{"formula": "MnTa2", "sg": "P2_1/m", "xc": "HISS", "DOS within ~0.2 eV of EF [states/eV per atom]": 0.600}
{"formula": "PbMn4Ba2Ge3", "sg": "Amm2", "xc": "LDA", "DOS within ~0.2 eV of EF [states/eV per atom]": 0.520, "spin polarization ratio near the Fermi energy [%]": -20.80, "largest atomic spin magnetic moment [Bohr magnetons]": 2.047}
{"formula": "AuCo3Ca2", "sg": "R-3m", "case": "ε_biax = -1% in the (10-10) plane", "xc": "PBEsol", "DOS within ~0.2 eV of EF [states/eV per atom]": 0.834, "spin polarization ratio near the Fermi energy [%]": -53.91, "largest atomic spin magnetic moment [Bohr magnetons]": 1.386, "E_strained − E_unstrained [meV per atom]": 1.736, "⟨σ∥⟩ (tension positive) [GPa]": -1.724}
{"formula": "NbTaHf2Ge2", "sg": "P-4m2", "xc": "HSE06", "DOS within ~0.2 eV of EF [states/eV per atom]": 0.274, "modulus of rigidity (Hill average) [GPa]": 78.81, "aggregate Young's modulus Y (VRH) [GPa]": 204.4, "second-order elastic constant C11 [GPa]": 225.5, "second-order elastic constant C12 [GPa]": 189.2, "second-order elastic constant C13 [GPa]": 83.63}
{"formula": "CuGe2As3", "sg": "Imm2", "xc": "r2SCAN", "DOS within ~0.2 eV of EF [states/eV per atom]": 0.090}
{"formula": "Ge7C3", "sg": "Imm2", "xc": "r2SCAN", "DOS within ~0.2 eV of EF [states/eV per atom]": 0.086}
{"formula": "Al3InN3Sb", "sg": "P3m1", "xc": "r²SCAN+rVV10", "DOS within ~0.2 eV of EF [states/eV per atom]": 0.117}
{"formula": "AlSc3", "sg": "I4/mmm", "xc": "PBEsol", "DOS within ~0.2 eV of EF [states/eV per atom]": 1.329, "⟨vF⟩ [10⁵ m/s]": 1.930, "polarization-averaged intraband plasma energy [eV]": 3.026, "bare in-plane plasma frequency ωp,ab [eV]": 2.783, "bare c-axis plasma frequency ωp,c [eV]": 3.460, "(ρλ)_avg over directions [10⁻¹⁶ Ω m²]": 14.39}